At the r²SCAN+rVV10 level, triclinic Bi2Cl7Tl (1 0 -1) (P-1, No. 2) (Cl termination above Cl and 3 Cl, from the bulk band edges) shows a valence band maximum below the vacuum level of 7.5 eV.

At the r²SCAN level, orthorhombic Dy3InS6 (1 1 0) (Pnnm, No. 58) (S (out of In2S4) termination above S, from the bulk band edges) (remark: 4f levels left out) shows a valence band maximum below the vacuum level of 6.0 eV.

According to r²SCAN, the (110) surface of Cu2GaBSe4 (I-4) (ending in CuBSe2 over Se, from the bulk band edges) has a valence band maximum below the vacuum level of 5.2 eV.

At the r²SCAN level, half-Heusler BiRhZr (1 1 1) (Bi termination above Rh, from the bulk band edges) shows a valence band maximum below the vacuum level of 4.7 eV.

According to r²SCAN, trigonal F6PdSrZn (10-11) (P312, No. 149) (F termination above F and Pd, from the bulk band edges) has a valence band maximum below the vacuum level of 6.8 eV.

According to r²SCAN+rVV10, monoclinic AgSe4Sn2Y (1 0 0) (P2/m, No. 10) (a half-occupied layer of YSn termination above 2 Se, from the bulk band edges) has a valence band maximum below the vacuum level of 4.1 eV.

According to HSE06, the (10-10) surface of BaZnMnF6 (P312) (ending in half a plane of BaF2 over Zn, from the bulk band edges) has a valence band maximum below the vacuum level of 6.6 eV.

At the HSE06 level, the (110) surface of MgBeSn2As4 (I-4) (ending in BeSnAs2 over As, from the bulk band edges) shows a valence band maximum below the vacuum level of 5.5 eV.

According to r²SCAN+rVV10, the (0001) surface of HgAs2 (P-3m1) (ending in half a plane of Hg over As, from the bulk band edges) has a valence band maximum below the vacuum level of 4.7 eV.

According to r²SCAN, orthorhombic ordered Ba0.25Sr0.75O (0 1 0) (Cmmm, No. 65) (Sr2O2 termination above BaSrO2, from the bulk band edges) has a valence band maximum below the vacuum level of 3.9 eV.

According to r²SCAN, rhombohedral Ca3CoIrO6 (10-11) (R-3c, No. 167) (O termination above CaCo, from the bulk band edges) has a valence band maximum below the vacuum level of 3.7 eV.

At the HSE06 level, the (11-20) surface of Rb3Cr(OH)6 (R-3c) (ending in 2 Rb over 2 O, from the bulk band edges) shows a valence band maximum below the vacuum level of 4.5 eV.

At the HSE06 level, orthorhombic BaBi2Se4 (1 3 0) (Cmcm, No. 63) (BaSe termination above 2 Se, from the bulk band edges) shows a valence band maximum below the vacuum level of 4.9 eV.

At the r²SCAN+rVV10 level, orthorhombic Ba2Sb2Zn (1 3 0) (Ibam, No. 72) (Ba termination above Sb and BaSb, from the bulk band edges) shows a valence band maximum below the vacuum level of 2.8 eV.

According to r²SCAN+rVV10, monoclinic ordered Cd0.5Zn0.5Te0.25Se0.75 (1 0 1) (C2, No. 5) (ZnSe termination above Cd2TeSe, from the bulk band edges) has a valence band maximum below the vacuum level of 5.8 eV.

According to HSE06, monoclinic bismuth sulphate (1 0 0) (C2/c, No. 15) (O termination above O, from the bulk band edges) has a valence band maximum below the vacuum level of 9.0 eV.

According to r²SCAN+U, rhombohedral NiO6PtSr3 (01-12) (R-3c, No. 167) (O termination above Sr, from the bulk band edges) has a valence band maximum below the vacuum level of 4.9 eV.

At the HSE06 level, tetragonal ordered Mg0.25Cd0.5Zn0.25Te (0 0 1) (I-4, No. 82) (Mg (out of MgCd) termination above 2 Te, from the bulk band edges) shows a valence band maximum below the vacuum level of 6.8 eV.

At the r²SCAN+rVV10 level, the (001) surface of MnInAlSe4 (I-4) (ending in half a plane of Al over 2 Se, from the bulk band edges) shows a valence band maximum below the vacuum level of 7.0 eV.

According to r²SCAN, orthorhombic lanthanum tantalum oxynitride (1 1 0) (Fmmm, No. 69) (ON termination above La2Ta2N2, from the bulk band edges) has a valence band maximum below the vacuum level of 4.7 eV.

At the r²SCAN level, cubic AlIrMgTi (1 1 1) (F-43m, No. 216) (a half-occupied layer of Mg termination above Ti, from the bulk band edges) shows a valence band maximum below the vacuum level of 3.8 eV.

At the HSE06 level, monoclinic B2CuO6Sr2 (1 0 -1) (P2_1/c, No. 14) (O (out of BO) termination above Sr, B (out of BO) and O, from the bulk band edges) shows a valence band maximum below the vacuum level of 5.6 eV.

According to HSE06, monoclinic Ba5Nb2O11 (1 1 -1) (C2/c, No. 15) (O termination above Ba3O4, from the bulk band edges) has a valence band maximum below the vacuum level of 4.3 eV.

According to r²SCAN+rVV10, monoclinic GePbS4Tl2 (3 0 -2) (P2_1/c, No. 14) (TlPbGeS3 termination above TlS, from the bulk band edges) has a valence band maximum below the vacuum level of 5.6 eV.

At the HSE06 level, the (100) surface of TbFeO3 (Pnma) (ending in 2 O over Tb, from the bulk band edges) (remark: 4f levels left out) shows a valence band maximum below the vacuum level of 6.9 eV.

According to r²SCAN, the (02-3) surface of Ge7Si25 (P1) (ending in Ge2Si14 over Ge5Si11, from the bulk band edges) has a valence band maximum below the vacuum level of 5.0 eV.

At the r²SCAN level, triclinic Ag3Cu3P2S8 (0 1 0) (P1, No. 1) (2 S termination above AgCu, from the bulk band edges) shows a valence band maximum below the vacuum level of 5.3 eV.

According to r²SCAN+rVV10, orthorhombic Cl7Cu2Rb3 (0 1 0) (Ccce, No. 68) (Cl termination above Rb, from the bulk band edges) has a valence band maximum below the vacuum level of 5.0 eV.

At the r²SCAN+rVV10 level, a (11-20) slab of rhombohedral cesium enneachlorodithallate(III) (R-3c, No. 167) (2 Cl termination above 2 Cs, from the bulk band edges) shows a valence band maximum below the vacuum level of 6.7 eV.

According to r²SCAN, orthorhombic strontium thioaluminate (0 1 0) (Cccm, No. 66) (a half-occupied layer of Sr termination above S, from the bulk band edges) has a valence band maximum below the vacuum level of 4.7 eV.

At the r²SCAN+rVV10 level, monoclinic AgInMnTe3 (0 1 0) (Cm, No. 8) (AgInMnTe3 termination above AgInMnTe3, from the bulk band edges) shows a valence band maximum below the vacuum level of 5.2 eV.

At the HSE06 level, the (010) surface of iridarsenite (IrAs2) (P21/c) (ending in As over Ir, from the bulk band edges) shows a valence band maximum below the vacuum level of 5.8 eV.